Calculated properties

crystal; case; theory; remark; result
cubic boron monoarsenide; Sb replacing B (SbB), ground-state configuration in each charge state; DD-r2SCAN; not checked against measurements; "V_rel (q = +2, EF = VBM) 25.6 Å3; V_rel (q = +2, EF = CBM) 23.6 Å3; formation energy shift per percent of tensile biaxial (001) strain, q = +2, at EF = EV -357 meV/%; first derivative of the defect formation energy with respect to tensile strain, [110] uniaxial stress, q = +2, Fermi level pinned at the top of the valence band -175 meV/%"
Al(iPr-amd)I2 adsorbed on Al/Cu-terminated θ-CuAl2(101); iPr-amd: N,N'-diisopropylacetamidinate; detailed balance with unit sticking on r2SCAN+rVV10//rev-vdW-DF2; "the same calculation in rev-vdW-DF2 missed its lab check on binding energies; some starts fell apart, so it may be short-lived"; "log10 of the rate constant for desorption in s⁻¹ at 200 °C 4.7; log10 of the rate constant for desorption in s⁻¹ at 300 °C 7.4; log10 of the rate constant for desorption in s⁻¹ at 400 °C 9.2"